Calculated properties

Ag2Au2Cu in I4mm, using the Ag2CuIn2 cell parameters
functional: vdW-DF-C09
computed band gap: 0.00 eV

As4S3Se2 in C2/c, uniaxial strain ∥ [100]: -3.6%
functional: r²SCAN+D3(BJ)
computed band gap: 0.75 eV

AtCl2I in P-1
functional: HSE06+D3
computed band gap: 1.49 eV

Ga3Al4P6As in R3m, +3.6% biaxial strain in the (0001) plane
functional: DFT-r2SCAN
computed band gap: 1.52 eV

Cr3Sn in Pm-3n, using the Cr3Al cell parameters
functional: DFT-HSE06
computed band gap: 0.00 eV

O5PbSr4 in C2/m, using the BaSr4O5 cell parameters
functional: DFT-PBEsol
computed band gap: 2.85 eV

CoMo2Ru7 in P3m1
functional: DFT-r2SCAN
computed band gap: 0.00 eV

AlCu3Nb in Cmcm
functional: mBEEF
computed band gap: 0.00 eV

Co4Nb5W in P4/mmm, uniaxial strain ∥ [001]: +0.75%
functional: DFT-PBEsol
computed band gap: 0.00 eV

C6H6O4 in P21, at 4 GPa
functional: HSE06+D3
computed band gap: 4.44 eV

Cu3Ag in Pmm2
functional: HISS
computed band gap: 0.00 eV

Al2InSb3 in Imm2
functional: DFT-PBEsol
computed band gap: 0.79 eV